Simulation summary

N(Si)2 dangling-bond defect near the Si(001)/Si2N2O interface, depth in a-Si2N2O = 0.4 Å, relative to interface 1 by HISS (remark: one site in one model; shallow levels aren't counted; the defect moves or rebonds away from this site) => stable charge state at the Si VBM 1 e, q at E_F = E_CBM of Si 0.00 e
CH3CH2CH2CH(a) → CH3CH2CH2C(a) + H(a) on the Rh(211) facet by harmonic transition-state theory on rev-vdW-DF2 (remark: this method missed its lab check on barriers) => log10 k_fwd (s⁻¹) at 200 °C 11.3, log10 k_fwd (s⁻¹) at 300 °C 11.5, log10 k_fwd (s⁻¹) at 400 °C 11.6, log₁₀(k_−1/s⁻¹), reverse step, per site with θ = 1 for each reacting adsorbate, T = 300 °C 5.6
Cl⁻ + IrH⁺ ion-pair channel of gas-phase IrHCl under electron impact by ωB97M-V//ωB97X-D3(BJ) (remark: not checked against measurements) => 0 K thermochemical threshold energy 8.63 eV
bare (0001) face of ruthenium, reaction HfCl4 → HfCl3* + Cl* at a full inhibitor layer of butanethiol (bound by BuSH → C4H9S* + ½ H2; 5.7 per nm²), less one molecule per cell,, 1.57 nm² slab cell, gas phase at 10 Pa by transition-state theory on optB88-vdW//r2SCAN+rVV10 (remark: not checked against measurements; from a constrained structure, not a true saddle; the product can fall back, so it assumes a further step that takes 1 s; the top may be a constrained point on the way into the layer; with estimated vibrations) => lg(r_net / s⁻¹) per site, competing pathways excluded, T = 150 °C -4.3, lg(r_net / s⁻¹) per site, competing pathways excluded, T = 250 °C -6.0, lg(r_net / s⁻¹) per site, competing pathways excluded, T = 350 °C -7.1
adlayer of atomic N on Al-terminated D023-ZrAl3(110), supercell area of 1.47 nm² by rev-vdW-DF2 (remark: not checked against measurements; the surface itself rearranges; may be far too high, as forms that rebuild the surface were set aside) => average formation energy per adsorbate with respect to N2 gas, 8.2 adsorbates/nm² -1.31 eV, average formation energy per adsorbate with respect to N2 gas, 10.2 adsorbates/nm² -1.29 eV
Y3Tl5 intermetallic [Cmcm, No. 63], r²SCAN meta-GGA geometry, axes labelled c, a, b from longest to shortest by r2SCAN + SOC => ρλ along the a axis at constant λ 24.8 ×10⁻¹⁶ Ω m², (ρ₀λ)_b, constant mean free path 28.5 ×10⁻¹⁶ Ω m², resistivity–mean free path product for transport along c, constant-λ approximation 30.5 ×10⁻¹⁶ Ω m², ρ×λ figure of merit (constant mean free path, from the isotropic average of the conductivity tensor) 27.7 ×10⁻¹⁶ Ω m²
m-ZrO2(-111) hydroxylated with 4.5 bridging OH nm⁻², reaction O-H* + Ru(EtCp)(NC4H4) → O-Ru(EtCp)* + pyrrole (Ru(EtCp)(NC4H4) = (ethylcyclopentadienyl)(pyrrolyl)ruthenium), surface cell area 1.33 nm² by ωB97M-V//r2SCAN+rVV10 (remark: not checked against measurements) => E(adsorbed products) − E(separated reactants) -0.86 eV, overall reaction energy, separated reactants to separated products 0.29 eV, overall energy change from isolated reactants to isolated products (with annealing of the surface) 0.22 eV, byproduct desorption energy, E_des 1.15 eV
4H-SiC [P63mc], Pt on Si's site, 4H polytype, hexagonal (h) Si site, charge +2, no free-carrier scattering, 1e20 defects/cm³, averaged over directions by r2SCAN + T-matrix and Boltzmann transport (remark: this method missed its lab check on dopants that give free carriers; the defect's scattering is probably a little low) => κ_L at 200 K 180 W/(m·K), κ_L at 400 K 110 W/(m·K), κ_L at 600 K 81.6 W/(m·K)
gas-phase ion-pair formation e⁻ + Zn(Me-amd)2 → Zn(Me-amd)⁺ + Me-amd⁻ + e⁻, Me-amd: N,N'-dimethylacetamidinato by ωB97M-V//ωB97X-D3(BJ) (remark: not checked against measurements) => 0 K thermochemical threshold energy 8.56 eV
alpha-quartz silica [P3_221, No. 154], F_O-F_O associate, lowest-energy structure taken separately for each charge by HSE06 (remark: the pair may not be bound; not checked against measurements) => ΔV_rel (q = +2, E_F = E_V) -17.8 Å^3, relaxation volume of the defect with charge +2, electron chemical potential at the CBM 15.8 Å^3, sensitivity of the defect formation energy to biaxial tensile strain in the (001) plane, charge state +2, electron chemical potential at the VBM 69 meV/%, rate of change of the formation energy with uniaxial-stress tensile strain along [100], q = +2, Fermi energy at the valence band edge, lowest value over orientations -3 meV/%, strain coefficient of the formation energy (tension positive) for uniaxial loading along [100] with free lateral relaxation, most positive over orientations, charge +2, Fermi level at E_V 76 meV/%
InP [F-43m], in biaxial tension in (110), equal strains in the plane, free along its normal by RPBE => in-plane Cauchy stress (σ_1 + σ_2)/2 under 12% biaxial strain 8.50 GPa, in-plane Cauchy stress (σ_1 + σ_2)/2 under 14% biaxial strain 8.88 GPa, in-plane Cauchy stress (σ_1 + σ_2)/2 under 16% biaxial strain 9.00 GPa, in-plane Cauchy stress (σ_1 + σ_2)/2 under 18% biaxial strain 8.89 GPa, in-plane Cauchy stress (σ_1 + σ_2)/2 under 20% biaxial strain 8.54 GPa
reaction Mo((CH3)3CN)2* → Mo(CH3C(CH2)(CH3)N)((CH3)3CN)* + H* on Mo(110) by rev-vdW-DF2 (remark: this method missed its lab check; a ligand is bound by another atom than usual) => E_TS − E_IS, with the adsorbed reactant as initial state 0.64 eV
gas-phase reaction MoOF4 + HOSiH2OSiH2OH → MoO(OSiH2OSiH2OH)F3 + HF, second reactant: a molecular model of a pair of neighbouring silanols; surface modeled: silica by ωB97X-D3(BJ) => r_H–F (new bond in product 2) 0.93 angstrom, Mayer bond order of the new H-F bond in the second product 0.97
wurtzite-structure Ga0.75Sc0.25N with 4.17% of its cation sites occupied by In, stress-free, one Ga34Sc12In2N48 SQS, most favourable unconstrained ferroelectric reversal path identified in a cell of 48 f.u. by r²SCAN (remark: not checked against measurements) => transition-state energy for polarization switching, relative to the initial polar state 87.3 meV per formula unit
RuAl (ruthenium aluminide) [Pm-3m, No. 221], freestanding [100]-oriented nanowire, 0.48 nm in diameter,, Al2Ru2 per period, 4 atoms in total by RPBE on rescaled r2SCAN geometries (remark: not checked against measurements) => formation energy per atom relative to the parent bulk crystal at 0 K 1.663 eV atom⁻¹, effective surface energy γ_eff at 0 K (excess energy per nominal area) 2.33 J m-2
CuAl2 (copper dialuminide) [I4/mcm, No. 140], randomly located copper vacancy defects (V_Cu), 36% of Cu sites, equivalent to 11.9 per 100 total lattice sites, no thermal vibrations, isotropic average by r2SCAN + Kubo-Greenwood on PBEsol geometries (remark: not checked against measurements; a cell changed shape, which a film might not allow) => ρ_res 14.9 μΩ-cm, specific residual resistivity of the defects ρ_0/c 1.3 μΩ cm per % of sites